Simulation summary

r2SCAN+rVV10 gives the reaction N-H* + ZnEt2 → N-ZnEt* + C2H6 (first ligand exchange) on AlN(10-10) with NH2 on every surface Al and H on every surface N, one per atom (0.93 nm² simulation cell) a product-state bond length of the newly formed Zn–N bond of 1.98 Å.